Simulation summary

When Pmc21 AlInN2(110) [wurtzite (10-10)] on P63mc CdS(10-10) is calculated with r2SCAN+rVV10, the work of separation is 0.913 J/m², the shortest distance across is 2.26 Å and the interface dipole is -0.967 eV.